PBE run on cubic perovskite PbZrO3 finished: θ_D^el = 427.5 K
PBEsol run on HgZn3S2Se2 (P3m1) finished: θ_D^el = 248.7 K